Simulation summary

lithium chromium fluoride (Li3CrF6) (R3, #146) was studied in HSE, where its bandgap calculated with the HSE06 hybrid functional equals 6.00 eV.